Simulation summary

Au2TlSb in Pm / SevenNet-0 (machine-learned potential) (remark: without LO-TO splitting) / highest-frequency Γ mode without LO–TO splitting 98 cm-1